DFT results

With HSE06, we obtain for a S–Zn defect pair (S(N)–Zn(Al)) in AlN (charge +1, spin 1/2, about Cs symmetry, nucleus: S with 3 Al at 2.19 to 2.27 Å and 1 Zn at 2.23 Å, part of the defect, 3.22 Å from the atom with the most spin) a ³³S NQCC of -3.81 MHz, a quadrupole asymmetry parameter of 0.08, an atomic spin population (Voronoi partitioning) of 0.045 electrons, a local s-channel spin population (PAW-sphere projection) of 0.001 electrons and a p-orbital spin population in the atom's PAW sphere of 0.033 electrons. With DD-PBE0 on HSE06 geometries, we obtain for Al on Ge's site next to S on Ge's site in diamond-cubic Ge (Fd-3m) (at the measured lattice, charge 0, spin 1/2, about C3v symmetry, nucleus: S with 1 Al at 2.41 Å and 3 Ge at 2.51 to 2.52 Å, part of the defect, 2.51 Å from the atom with the most spin) (remark: the cell is far too small for this state; sensitive to the k-mesh) a ³³S NQCC of 7.98 MHz and an atomic spin population (Voronoi partitioning) of 0.054 electrons. Calculations on a S–S defect pair (S(P)–S(P)) in GaP (charge +1, spin 1/2, about C2v symmetry, nucleus: S with 4 Ga at 2.38 to 2.53 Å, part of the defect, 2.53 Å from the atom with the most spin, mean of 2 alike) with DD-PBE0 on HSE06 geometries (remark: this charge is never the stable one) yield a ³³S NQCC of 5.72 MHz and an atomic spin population (Voronoi partitioning) of 0.099 electrons.